formula & space group & system & functional & remark & result \\
\hline
p(2×2)-O/Ir(111) (0.25 ML, fcc hollow) & - & surface O atom (bonded to Ir, and to C of the adsorbate; 0.8 Å above the adsorbate-free surface's top heavy atom) beside intact adsorbed hexafluoroacetylacetone (enol), adsorption density 0.98 nm⁻² & RPBE ΔSCF on r2SCAN+rVV10 geometries & its lab check passed, but had no case like this; a bond of the surface opens & core-level O 1s binding energy (from the Fermi level, calibrated to one measured line) 530.46 eV \\
Si•(Si₂Ge) dangling bond near the HfO$_{2}$/SiO$_{2}$/Si$_{0.75}$Ge$_{0.25}$(001) interface with the Si$_{0.75}$Ge$_{0.25}$ held to the Si in-plane lattice & - & 0.4 Å into the Si0.75Ge0.25 from interface 1, the upper (001) face of Si0.75Ge0.25 against SiO2, total charge 0, reaction: Si-H → bare Si + H on a nearby anion & HISS & one path at one site in one model; the same calculation in HSE06 missed its lab check & forward barrier 2.87 eV; reverse barrier 0.49 eV; reaction energy (final less initial state) 2.38 eV \\
amorphous SiO$_{2}$ with 4.1 OH/nm² & - & reaction O-H* + RuCp2 → O-Ru(C5H5)* + CpH (RuCp2 = bis(cyclopentadienyl)ruthenium) at a full inhibitor layer of bis(dimethylamino)dimethylsilane (bound by SiMe2(NMe2)2 + H* → SiC4H12N* + C2H7N; 2.1 per nm²), less one molecule per cell,, A = 1.45 nm², P = 10 Pa & transition-state theory on HSE06-D3(BJ)//r2SCAN+rVV10 & not checked against measurements; one patch of a glass that a learned potential made; the reference layer relaxed to a lower form; the slab has a lower form; with estimated vibrations & log10 of the net rate per site in s⁻¹, ignoring competing reactions (150 °C) -22.1; log10 of the net rate per site in s⁻¹, ignoring competing reactions (250 °C) -18.1; log10 of the net rate per site in s⁻¹, ignoring competing reactions (350 °C) -15.3 \\
amorphous In-Ga oxide (In:Ga = 1:2) & - & In atom (neighbours O at 2.08, 2.14, 2.17, 2.17 and 2.23 Å; nearest metal Ga at 3.14 Å; 4.77 Å from the defect) at an O vacancy holding one H (charge 0; as H on metal; the missing O was bonded to 2 Ga; nearest metals Ga at 1.6 Å, Ga at 1.9 Å, Ga at 2.6 Å, In at 3.2 Å and Ga at 3.5 Å) & DFT-r2SCAN & a learned potential made the glass; it may ionize in a larger cell; this form is never the stable one in HSE06 & net s spin on the atom (in its PAW sphere) 0.003 electrons; net p spin on the atom (in its PAW sphere) 0.001 electrons; net d spin on the atom (in its PAW sphere) 0.000 electrons \\
wurtzite GaN alloyed with Y at 33.3% of the cation sites & - & (0001) thin film under 0% biaxial strain, one quasirandom Ga$_{32}$Y$_{16}$N$_{48}$ supercell & r2SCAN+rVV10 & not checked against measurements & static permittivity perpendicular to c (at fixed strain) 11.60; static permittivity along c (at fixed strain) 15.05 \\
ferroelectric LiTaO$_{3}$ & R3c, no. 161 & As$_{Ta}$ defect & DD-RSH-CAM & - & transition level above valence band (+1/0) 1.94 eV; transition level below conduction band (+1/0) 4.68 eV; transition level above valence band (0/-2) 4.58 eV; transition level below conduction band (0/-2) 2.04 eV \\
Ag & Fm$\bar{3}$m, no. 225 & Cl$_{Ag}$ defect & DFT-r2SCAN & - & relaxation volume (216-site supercell) 7.3 Å³; distance from the defect atom to the nearest Ag atom 2.96 Å; Bader charge of the Cl defect atom -0.58 e \\
amorphous Ga$_{2}$O$_{3}$ & - & O atom (neighbours Ga at 1.82 Å (which has 4 O), Ga at 1.89 Å (4 O), Ga at 2.11 Å (5 O); 2.31 Å from the defect) at an O vacancy (charge +2; the missing O was bonded to 4 Ga; nearest metals Ga at 2.1 Å, Ga at 2.2 Å, Ga at 2.3 Å, Ga at 2.4 Å and Ga at 3.3 Å) & LAK ΔSCF on r2SCAN geometries & not checked against measurements; a learned potential made the glass; without the cell's charged background, about 0.2 eV higher per unit of positive charge & core-level O 1s binding-energy shift (relative to its element's mean in the defect-free film) 0.51 eV \\
O-adsorbed Ru(0001) (θ = 15.9 O/nm², initially adsorbate-free surface) & - & removal of one surface atom as Ru(g), surface unit cell of 0.76 nm² & RPBE//r2SCAN+rVV10 & not checked against measurements; an upper bound & removal energy (at the easiest site found, with any ligands taken from the surface) 7.25 eV \\
cleavage of the Ti–O bond of the titanium silicate cluster model Ti(OH)$_{3}$-OSi(OH)$_{3}$ by HF$_{2}$⁻ in water & - & 3 additional explicit waters, etchant concentration 1 mol/L, via initial coordination of the entering group to the metal & ωB97M-V/C-PCM//B3LYP-D4 & this method missed its lab check; includes the metal's uptake of water; the metal may hold too few waters; forms with a further bridge, which can be much lower, were left out & Gibbs energy of the third intermediate relative to the separated reactants (with the bond whole and a new group other than water on the metal, 25 °C) -31.4 kJ/mol; Gibbs energy of the fourth transition state relative to the separated reactants (Ti-O breaks, 25 °C) -22.3 kJ/mol; Gibbs energy of the product complex relative to the separated reactants (25 °C) -46.9 kJ/mol \\
polar Pca2₁ phase of ZrO$_{2}$ with 6.25 cat.% Si & - & biaxially strained (+1%) (111) film, single Zr$_{30}$Si$_{2}$O$_{64}$ SQS, coherent polarization reversal through the tetragonal structure & HSE06 on r2SCAN+rVV10 geometries & the polar phase is strongly distorted & calculated band gap (at the transition state) 5.61 eV \\
the gas-phase dissociative ionization e⁻ + Mg(NMe2)2 → Mg(NMe2)⁺ + NMe2 + 2 e⁻ & - & - & ωB97M-V//ωB97X-D3(BJ) & not checked against measurements; a ground state's spin is unsure & thermochemical threshold energy at 0 K 9.75 eV \\